Computed values

compound  space group  system  method  distance from the Rh atom to its nearest neighbour, Se (charge -1) [Å]  displacement of the Rh atom from the lattice site (charge -1) [Å]
MgZn<sub>3</sub>Se<sub>4</sub>  P-43m  substitutional Rh impurity at the Zn site (Rh<sub>Zn</sub>), ordered phase of the alloy  r2SCAN  2.50  0.29